According to r²SCAN+rVV10, trimethylgallium adsorbed on a full inhibitor layer of aniline (bound by aniline + OH* → C6H6N* + H2O; 4.5 per nm²) on a-Al$_2$O$_3$ with a surface OH coverage of 7.2 per nm² (1.11 nm² of surface per supercell) (remark: one patch of a glass that a learned potential made; the slab has a lower form) has a nearest-neighbor distance from the molecule's Ga to inhibitor H of 2.61 Å, a Δz of the precursor's Ga from the undisturbed layer's top heavy atom, positive above it of 2.2 Å and a net Bader charge of the adsorbed molecule of -0.01 e.